Computed values

At the r²SCAN+rVV10 level, PtWSe$_{4}$ (C2/m) shows an enthalpy of formation of -0.2 eV/atom. At the SevenNet-l3i5 (machine-learned potential) level, MnRh$_{2}$Ge$_{4}$ (P4/mmm) shows a second-order elastic constant C$_{44}$ of 17.30 GPa, a maximum phonon frequency at Γ (simulation cell) of 234.1 cm^-1, a VRH Poisson's ratio of 0.427, a longitudinal wave velocity of the polycrystalline aggregate of 3.645 km/s, an isotropic aggregate V$_{S}$ of 1.298 km/s and an elastic Debye temperature θ$_{D}$ of 174.9 K. According to PET-OMat-S (machine-learned potential), Ru$_{5}$CoNi (R3m) has a second-order elastic constant C$_{44}$ of 120.4 GPa, a VRH Poisson's ratio of 0.267, a longitudinal wave velocity of the polycrystalline aggregate of 6.235 km/s, an isotropic aggregate V$_{S}$ of 3.517 km/s and an elastic Debye temperature θ$_{D}$ of 493.6 K. At the DD-r²SCANH level, Na$_{3}$InCl$_{6}$ (R3) (external pressure of 2 GPa) shows a calculated lowest direct bandgap of 7.358 eV. According to DFT (PBEsol), RhMgIn$_{3}$ (Pm-3m) has a compression modulus of 59 GPa. According to mBEEF, SrCa$_{3}$Mg$_{4}$ (P4/mmm) has a mean atomic volume of 33 Å³ per atom. According to HSE06 hybrid DFT, CsRb$_{2}$MnO$_{4}$ (I-42m) (external pressure of 1.5 GPa) has a highest spin moment of any atom of 1.649 μ_B. At the r2SCAN meta-GGA level, BiNiO$_{3}$ (R3c) shows a mean atomic volume of 11 Å³ per atom. At the HSE12s level, Mn$_{3}$Co$_{2}$IrSi$_{6}$ (C2/m) shows a mean atomic volume of 11 Å³ per atom. According to RPA@PBEsol, MgCrFe$_{2}$B$_{4}$ (Pmmm) (remark: doubtful: it includes the strain energy of another functional's geometry) has an enthalpy of formation of -0.3 eV/atom. At the evGW@r²SCAN level, MgCd2Zn3S6 (P3m1) shows a calculated E$_{g}$ of 3.1 eV. At the HSE06@PBE level, KNaTa$_{2}$O$_{6}$ (Amm2) shows a calculated lowest direct bandgap of 4.172 eV.